orthorhombic Yb2Co3NiSi4 [C222] / HSEsol (remark: doubtful: it includes the strain energy of another functional's geometry) / E_mix (ref. YbNi2Si2 and YbCo2Si2, both I4/mmm) 4.517 meV per atom